Simulation summary

Q: What does DFT-HSE06 give for a V_O defect in the vicinity of the interface between Al2O3 and the In-terminated (001) surface of InP (5.8 Å into the amorphous Al2O3 from interface 2, the lower cation-terminated (001) face of InP against Al2O3, at a site bonded to 3 Al) (remark: one site in one model; a nearby site is lower; a lower state of another sort isn't counted; not converged with the cell's size; a lower structure may be missing; this method missed its lab check; includes rebonding)?
A: The ΔQ between the relaxed geometries of charge states +2 and +1 is 12.8 amu^½ Å.

Task: estimate the PBEsol ΔSCF on r2SCAN+rVV10 geometries result for an I atom (bonded to Zr of the surface; accepting 2 H bonds from O) of reacted HI (split into I (on Zr) and H (on O)) on surface-hydroxylated m-ZrO2(-111) (4.5 OH_br/nm²) (adsorbate coverage of 0.75 per nm²) (remark: not checked against measurements; other products may be lower).
Answer: E_B(I 3d5/2) − E_B(I 3d5/2, I bonded to H in HI gas) -3.77 eV

Task: estimate the DD-PBE0 on HSE06 geometries result for a Zn-on-Si substitution (Zn_{Si}) in 3C-SiC (3C phase, defect charge 0, total spin 1, near-C3v symmetry).
Answer: total carbon spin population 1.75 electrons, total silicon spin population 0.10 electrons and total zinc spin population 0.16 electrons

Task: estimate the rev-vdW-DF2 result for the band of the symmetric C-H stretch of CH3 bonded to Al (one mode per cell) at the reacting site after the step O-SiMe3* + AlMe2(OiPr) → O-AlMe(OiPr)* + SiMe4 (earlier: SiMe3(NMe2) binds at O-H and loses NMe2 as HNMe2) on α-cristobalite SiO2(101) with 4.9 single silanols per nm² (1.6 nm² cell) (remark: such values missed their lab check in r2SCAN+rVV10; the product may have lower forms).
Answer: harmonic wavenumber 2926 cm-1

Task: estimate the r2SCAN on HSE06 geometries result for the H–N complex (H_{i}–N_{O}) in o-HfO2 in Pca2_1 (charge +1, spin 1/2, on the O site with 3 Hf at a mean 2.10 Å, about C1 symmetry, nucleus: N with 1 H at 1.02 Å and 3 Hf at 2.13 to 2.49 Å, part of the defect and with the most spin) (remark: this charge is never the stable one; the electron may be partly the host's own; in a test radical the isotropic part was over 25% off the all-electron value).
Answer: ¹⁴N isotropic hyperfine coupling constant 36.4 MHz and nitrogen-14 anisotropic hyperfine parameter (A∥ − a)/2 31.8 MHz

Task: estimate the LAK on r2SCAN geometries result for a Zn atom (bonded to 4 O; 3.07 Å from the defect) at an O vacancy (charge 0; the missing O was bonded to 2 Ga and 1 Zn; nearest metals Ga at 1.4 Å, Zn at 1.8 Å, Ga at 2.0 Å, Zn at 3.1 Å and Zn at 3.2 Å) in amorphous gallium-zinc oxide (1:1 Ga:Zn) (remark: such values missed their lab check; a learned potential made the glass).
Answer: ⁶⁷Zn NMR quadrupolar coupling parameter C_Q 21.5 MHz

Task: estimate the r2SCAN-D4//ωB97X-D3(BJ) result for the gas-phase abstraction Rh(MeCp)(chd) + NH2 → Rh(cyclo[CH2CHCHCHCHCH])(MeCp) + NH3 (chd: 1,3-cyclohexadiene) (remark: the same calculation in ωB97M-V missed its lab check on activation energies).
Answer: enthalpy barrier at 298 K with respect to the free reactants on the doublet potential energy surface -10.0 kJ/mol

Task: estimate the HSE06 ΔSCF on r2SCAN+rVV10 geometries result for a C atom (bonded to 3 H and N; C-N 1.49 Å; one of 7 alike) of intact adsorbed Sn(NMe2)4 on bare (0001) β-Si3N4 (adsorbate coverage of 0.67 per nm²) (remark: its lab check passed, but had no case like this; the surface is metastable, as it has a lower form).
Answer: C 1s core ionization energy (relative to the vacuum level of the surface with no adsorbate, calibrated using one experimental peak) 291.55 eV

Task: estimate the ωB97X-D3(BJ) result for gaseous TiCl3(dmae) (name: trichloro(2-dimethylaminoethoxo)titanium).
Answer: distance from the Ti centre to the nearest ligand Cl atom 2.211 Å, largest Ti–Cl separation between centre and ligand 2.234 Å, Ti–O distance 1.782 Å, Ti–N distance 2.366 Å, narrowest Cl–Ti–Cl angle 97 deg and maximum bond angle θ(Cl-Ti-Cl) 115 deg

Task: estimate the optB88-vdW//rev-vdW-DF2 result for HCHO* dissociation to HCO* + H* at the (100) surface of iridium (remark: not checked against measurements).
Answer: reaction energy for separately adsorbed reactants and products -0.75 eV

Q: What does r2SCAN on r2SCAN+rVV10 geometries give for a C atom (in C2H6Ga; bonded to 3 H and Ga) of the adsorbed product of the step GaMe3 → GaMe2* + Me* on bare Ta(110) surface (adsorbate coverage of 0.81 per nm²) (remark: the product may have lower forms)?
A: The atoms-in-molecules (AIM) charge on C in the ground state is -0.37 e, the net Bader charge of the core-ionized carbon atom, core-hole charge included is -1.20 e and the screening electrons gained by the adsorbate with the core hole (Bader count, which overstates charge transfer) is 0.68.

Q: What does B3LYP-D4/C-PCM give for the first intermediate in the aqueous cleavage of the Si-N bond of Si(NH2)3-NH2 (a cluster model of silicon nitride) by water (helped by H3PO4) (3 further explicit waters, etchant at 1 mol/L, associative path; at this point: adduct)?
A: The angle between the newly formed bond and the leaving-group bond is 177 deg.

Q: What does HISS give for a Si dangling bond (backed by three C) with B in place of the Si near the interface of SiO2 on the polar faces of 4H-SiC (model 3) (0.7 Å into the 4H-SiC from interface 1, the Si face, (0001), of 4H-SiC against SiO2) (remark: one site in one model; the same calculation in HSE06 missed its lab check)?
A: The 0/-1 trap level above the valence band edge of 4H-SiC is 3.60 eV.

Q: What does r2SCAN + Kubo-Greenwood on PBEsol geometries give for randomly placed F atoms on W sites in W in Im-3m (3.0 per 100 lattice sites, atoms at rest, averaged over directions) (remark: spin-orbit coupling, which is left out, would probably raise it; many defects may have changed form on relaxing)?
A: The residual electrical resistivity is 42.9 μΩ-cm and the ρ_res/c (c = defect concentration) is 14 μΩ cm per % of sites.

Task: estimate the DFT-PBEsol result for AlN in F-43m (in tension along [110], other stresses relaxed).
Answer: true stress σ at a tensile strain of 15% 26.8 GPa, true stress σ at a tensile strain of 17.5% 26.9 GPa, true stress σ at a tensile strain of 18.8% 26.7 GPa and true stress σ at a tensile strain of 20% 22.8 GPa

Q: What does optB88-vdW//rev-vdW-DF2 give for the decomposition of adsorbed Al(C2H5)3 to adsorbed Al(C2H5)2 and C2H5 over Al/Co-terminated CoAl(110) with 17.6 preadsorbed cobalt atoms per square nanometer (supercell area of 0.91 nm²) (remark: the same calculation in rev-vdW-DF2 missed its lab check on clean surfaces' barriers; an adsorbed state may be short-lived; it may split as it lands; the barrier may be far too high, as the path may not begin at the reactant's lowest pose; the barrier may be far too high, as the top wasn't joined to the reactant; the barrier may be too low, as DFT didn't follow the whole path; no saddle, as the path falls straight to the products)?
A: The energy barrier of the proposed pathway from the adsorbed reactant is 0.88 eV.

Q: What does DFT-r2SCAN give for an O atom (bonded to 2 Ga and 1 Zn at 1.81 to 2.01 Å) in a-InGaZnO (In:Ga:Zn = 1:3:2) (quenched structure 6, no defects) (remark: such values missed their lab check; a learned potential made the glass)?
A: The ¹⁷O QCC (C_Q) is 6.20 MHz and the EFG asymmetry parameter η is 0.50.

Task: estimate the optB86b-vdW on r2SCAN geometries result for Ir migration by the vacancy mechanism in TaN in P-6m2 (on N's site, paired with a vacancy of N) (remark: not checked against measurements).
Answer: binding energy of the solute–vacancy pair (positive values mean binding) 1.25 eV

Q: What does G0W0@ωB97X-D3(BJ)//ωB97X-D3(BJ) give for gaseous Fe(acac) (name: (acetylacetonato)iron) (remark: not checked against measurements; a ground state's spin is unsure)?
A: The negative of the energy of occupied level 25 relative to vacuum, counted from the highest, degenerate levels grouped is 15.5 eV, the negative of the energy of occupied level 26 relative to vacuum, counted from the highest, degenerate levels grouped is 16.4 eV, the negative of the energy of occupied level 27 relative to vacuum, counted from the highest, degenerate levels grouped is 16.5 eV, the negative of the energy of occupied level 28 relative to vacuum, counted from the highest, degenerate levels grouped is 16.6 eV, the negative of the energy of occupied level 29 relative to vacuum, counted from the highest, degenerate levels grouped is 17.0 eV and the negative of the energy of occupied level 30 relative to vacuum, counted from the highest, degenerate levels grouped is 18.0 eV.

Q: What does r2SCAN+rVV10 give for the band of the Al-O stretch of OH bonded to two Al (mixed with the rock of CH3 bonded to Si; antisymmetric Si-C stretch of CH3 bonded to Si; one mode per cell) at the reacting site before the step O-SiMe3* + ZnEt2 → O-ZnEt* + SiMe3Et (earlier: SiMe3(NMe2) binds at O-H and loses NMe2 as HNMe2) on (0001)-oriented α-Al2O3 with a hydroxylated surface (15.3 bridging OH sites/nm²) (1.4 nm² surface cell)?
A: The average length of the stretching bonds is 1.813 Å, the Cartesian interatomic force constant along the bond is 11.0 eV/Å² and the contrib. of named motion to band is 28 %.

Q: What does DFT-r2SCAN give for F at an interstitial site (F_{i}) in cubic ordered In0.25Al0.75P in P-43m (chemically ordered alloy)?
A: The minimum F–P interatomic distance in charge state +1 is 1.81 Å.

Task: estimate the DFT-r2SCAN result for the Cl–Bi complex (Cl_{i}–Bi_{Si}) in c-Si (μ_tot(q = +2) = 0 μB, μ_tot(q = +1) = 1 μB) (remark: one charge is never the lowest (negative U); the pair isn't bound at some charges; such values missed their lab check).
Answer: ΔE_rel at q = +2, initial geometry q = +1 0.19 eV, Huang–Rhys factor for lattice relaxation after the charge-state change +1 → +2, evaluated in charge state +2 8.6, effective phonon frequency ħΩ for charge state +2 in the +2/+1 configuration coordinate diagram 22 meV, effective phonon frequency ħΩ for charge state +1 in the +2/+1 configuration coordinate diagram 14 meV and full width at half maximum of the emission band at 0 K for hole capture at charge +1 0.16 eV

Q: What does DFT-PBEsol give for tetragonal IrO2 in P4_2/mnm (rutile-type structure, uniaxial tension along [001], other stresses relaxed) (remark: not checked against measurements; in r2SCAN an instability sets in before the peak)?
A: The nominal tensile strain at the stress maximum is 17.5 %.

Q: What does ωB97M-V/SMD//B3LYP-D4 with 12 explicit outer waters give for [Zr(C4H3O6)(OH)2(H2O)2]⁻(aq) (pentagonal bipyramidal, singlet, ligand bound by 1 alcohol O, 1 alcohol OH and 1 carboxyl O, protonated at coordinated alcohol O; ligand, in any protonation state: L-tartrate)?
A: The total intrinsic atomic orbital (IAO) charge on the outer waters is -0.21 e.